Crystal	System	Functional	N-H bond length of the most positive H [Å]	Zero-point energy [kJ/mol]	Coordination number of Pt
[Pt(C2H8N2)2]²⁺ complex in water	square planar, singlet, ligand bound by 4 amine N; ligand, in any protonation state: ethylenediamine	B3LYP-D4/C-PCM with no outer waters	1.025	615.1	4